Simulation summary

crystal & space group & case & theory & hole effective mass (harmonic mean over directions) [m0] \\
\hline
CaAlCl$_5$ & #15 & keeping the CaTiCl$_5$ lattice & DFT-PBEsol & 1.978 \\
InGaS$_3$ & #36 & - & rev-vdW-DF2 & 0.768 \\